DFT results

Task: estimate the DFT-HSE06 result for ZrPb<sub>2</sub>CGe<sub>2</sub> (space group I-4m2).
Answer: volume 23 Å³/atom

Q: What does HISS give for K2GeSeTe (space group P21/m)?
A: The volume is 37 Å³/atom.